First-principles data

formula & symmetry & case & measured & theory & remark & result \\
\hline
EuAuAs & P63/mmc & - & a = 4.445, c = 8.285 Å (Ni2In type, powder, X-ray diffraction) & PBEsol & - & a 4.417 Å; lattice constant c 7.996 Å; crystallographic density Dx 10.42 g/cm³; average distance from each atom to its closest neighbor 2.780 Å; minimum atomic pair distance r_min 2.550 Å \\
ordered In0.25Ga0.75Sb & R3m, no. 160 & - & - & PBEsol & - & a 4.395 Å; lattice constant c 86.22 Å \\
tetragonal yttrium oxychloride & - & - & a = 3.903, c = 6.597 Å (PbFCl type) & r2SCAN & - & a 3.892 Å; lattice constant c 6.695 Å \\
braggite PdPt3S4 & - & - & - & r2SCAN & - & a 6.444 Å; lattice constant c 6.612 Å \\
β-cobalt aluminide & - & As_Co, 1 in 16 & - & r2SCAN & - & a 2.846 Å; doped-site bond distance d_avg, averaged over the 8 nearest neighbours 2.559 Å; change in cell volume per atom 2.666 % \\
CdHg2SSe2 & Cm, no. 8 & Te_S, 1 in 6 & - & r2SCAN & - & a 7.489 Å; cell parameter along the b axis 12.96 Å; lattice constant c 7.078 Å; doped-site bond distance d_avg, averaged over the 4 nearest neighbours 2.788 Å; change in cell volume per atom 1.862 % \\
copper mercury oxide (Cu2HgO4) & I41/a, no. 88 & Ag_Hg, 1 in 4 & - & r2SCAN & - & a 5.699 Å; lattice constant c 9.461 Å; doped-site bond distance d_avg, averaged over the 8 nearest neighbours 2.417 Å; change in cell volume per atom -0.990 % \\
Sn3Se4 & - & Bi substituting for Sn (site 1 of 2) in a sheet, 1 in 12 & - & r2SCAN & doubtful: the cells may differ in a second way, such as a distortion that only some of them made, so their differences needn't come from the stated change & a 4.069 Å; distance between the outermost atomic planes 10.37 Å; doped-site bond distance d_avg, averaged over the 6 nearest neighbours 3.014 Å; relative variation of the area per atom 1.208 % \\
intermetallic Au6In2Sn & C2/m, no. 12 & - & - & PBEsol & - & a 4.930 Å; cell parameter along the b axis 16.04 Å; lattice constant c 4.928 Å \\
intermetallic MnFe3Ni4 & P2/m, no. 10 & - & - & r2SCAN & - & a 4.287 Å; cell parameter along the b axis 2.601 Å; lattice constant c 8.456 Å \\
nickel gallium selenide (Ni5GaSe8) & I-4m2, no. 119 & N_Se (next to 1 Ga and 3 Ni), 1 in 16 & - & r2SCAN & - & a 7.038 Å; lattice constant c 9.972 Å; doped-site bond distance d_avg, averaged over the 4 nearest neighbours 2.023 Å; change in cell volume per atom -4.290 % \\
NbMoCoAl9 & P312 & Ga substituting for Al (site 3 of 4), 1 in 27 & - & r2SCAN & - & a 4.891 Å; lattice constant c 8.694 Å; doped-site bond distance d_avg, averaged over the 12 nearest neighbours 2.791 Å; change in cell volume per atom 0.041 % \\
tantalum niobium vanadium nitride (Ta2NbV2N5) & P3m1, no. 156 & W_V (site 1 of 2), 1 in 8 & - & r2SCAN & - & a 2.879 Å; lattice constant c 13.97 Å; doped-site bond distance d_avg, averaged over the 6 nearest neighbours 2.125 Å; change in cell volume per atom 0.703 % \\
antimony trisulfide & P-1, no. 2 & Br_S (site 1 of 6), 1 in 24 & - & r²SCAN+D3(BJ) & - & a 6.247 Å; cell parameter along the b axis 8.797 Å; lattice constant c 10.51 Å; doped-site bond distance d_avg, averaged over the 2 nearest neighbours 2.996 Å; change in cell volume per atom -0.088 % \\
La8SbP3Te4 & R-3m, no. 166 & - & - & r2SCAN & - & a 8.892 Å; lattice constant c 22.38 Å \\
intermetallic Zr5ZnSn3 & P63/mcm, no. 193 & Ag_Zn, 1 in 4 & - & r2SCAN & - & a 8.689 Å; lattice constant c 5.901 Å; doped-site bond distance d_avg, averaged over the 8 nearest neighbours 2.859 Å; change in cell volume per atom 0.509 % \\